* AlN (P63mc), Y on Al's site at the prismatic stacking fault on (11-20), with a shift of 1/2[1-101], charge 0: r2SCAN Bader charge on Y at the site closest to the fault plane 2.00 e, nearest-neighbour distance of Y at the site closest to the fault plane 2.16 Å, Bader charge of Y far from the fault 1.97 e, shortest interatomic distance to Y at a site far from the fault 2.16 Å, relaxation volume at a bulk-like site far from the fault plane 12.9 Å³